Formula & Space group & Case & Theory & Remark & Result \\
\hline
Ta$_{2}$NbSn$_{2}$ & P4/mbm, No. 127 & - & PET-OMAD-S (machine-learned potential) & without LO-TO splitting & top optical phonon 253 cm-1 \\
Ca$_{2}$SnGeSe$_{4}$ & P2/m, No. 10 & (001) in-plane biaxial strain of -2.25% & hybrid DFT (HSE06) & - & theoretical band gap 1.58 eV \\
SnAs$_{2}$S$_{2}$Te$_{2}$ & R3m, No. 160 & with the lattice vectors of SnSb$_{2}$S$_{2}$Te$_{2}$ & DFT (LDA) & - & theoretical band gap 0.00 eV \\
PtAg$_{3}$ & P4/mmm, No. 123 & - & PET-OMAD-S (machine-learned potential) & - & bulk modulus 142 GPa \\
NbGa3 & I4/mmm & - & OFR2 & - & density of states within about 0.4 eV of the Fermi level 0.178 states/eV per atom \\
ZrNiAuAl & P-3m1 & - & DFT-PBEsol & - & phonon-limited resistivity at 300 K 36.2 μΩ cm \\
Cu & Fm$\bar{3}$m, No. 225 & (110) in-plane biaxial strain of +1.5% & hybrid DFT (HSE06) & - & density of states within about 0.2 eV of the Fermi level 0.225 states/eV per atom; mean Fermi velocity 14.49 10⁵ m/s \\
Sn$_{2}$GeC$_{9}$ & P3m1, No. 156 & - & SevenNet-l3i5 (machine-learned potential) & - & lowest optical phonon at the zone centre (negative if imaginary) 30.95 cm⁻¹ \\
ZnCdCl$_{4}$ & P222$_{1}$, No. 17 & - & DFT-PBEsol & - & mean electron mass 0.47 m_e \\
Sc$_{3}$AlSi$_{2}$ & Immm, No. 71 & +3.38% shear, axes [100] and [010] & SevenNet-0 (machine-learned potential) & - & lowest optical phonon at the zone centre (negative if imaginary) 106.0 cm⁻¹ \\
Sr$_{2}$AuO$_{4}$ & I4/mmm, No. 139 & with the lattice vectors of Sr$_{2}$CuO$_{4}$ & DFT-PBEsol & - & lowest optical phonon at the zone centre (negative if imaginary) 87.81 cm⁻¹ \\
Mg2AsPS6 & R3 & - & rVV10 & - & hole mass (harmonic mean over directions) 1.109 m_e; shear modulus (Hill average) 18.32 GPa; Young's modulus (Hill average) 45.97 GPa; elastic constant C11 100.2 GPa; elastic constant C12 26.64 GPa \\